| Crystal | Space group | System | Functional | Remark | Result | measured |
|---|---|---|---|---|---|---|
| hexagonal molybdenum phosphide | - | under uniaxial strain of -2.4% in the [0001] direction | DFT (LDA) | - | lattice constant a 3.224 Å; lattice constant c 3.085 Å; density 7.587 g/cm³; mean distance to the nearest neighbour 2.418 Å; shortest distance from P to its first shell of neighbours 2.418 Å; longest distance from P to its first shell of neighbours 2.418 Å | unstrained MoP (WC type, hexagonal, P-6m2): a = 3.23, c = 3.207 Å; unstrained MoP (hexagonal, P-6m2): density = 7.34 g/cm³ (298 K) |
| TiBiFe2O6 | R3, #146 | - | DFT-PBE | not the ground state | lattice constant a 5.356 Å; lattice constant c 14.48 Å; density 6.433 g/cm³; mean distance to the nearest neighbour 1.992 Å; shortest distance from Fe to its first shell of neighbours 1.963 Å; longest distance from Fe to its first shell of neighbours 2.253 Å | - |